Computed values

trigonal WMnS$_2$Se$_2$ [P3m1]
functional: rev-vdW-DF2
density: 6.939 g/cm³
mean distance to the nearest neighbour: 2.392 Å
lattice constant a: 3.205 Å
lattice constant c: 12.40 Å
mean distance from the Mn site to its 6 nearest neighbours: 2.355 Å

rhombohedral Cs$_2$SrMn$_2$F$_8$ [R$\bar{3}$m]
functional: PBE+U
largest spin moment on one atom: 4.620 μB